First-principles data

Q: What does DFT-HSE06 give for MgYSn2 [P4/mmm, tetragonal] ([001], [110] shear strain component = +2.25%) (remark: without LO-TO splitting)?
A: The highest Γ-point phonon frequency is 209 cm^-1.

Q: What does DFT-r2SCAN give for Na2LiN9 [C2/m, monoclinic]?
A: The cell volume per atom is 13 Å^3/atom.

Task: estimate the LAK result for WZr2TiN2 [Amm2, orthorhombic].
Answer: mean density of states in a window of roughly ±0.2 eV centred on EF 0.514 states/eV per atom

Task: estimate the DFT-HSE06 result for RbBC [P63/mmc].
Answer: computed band gap 0.7 eV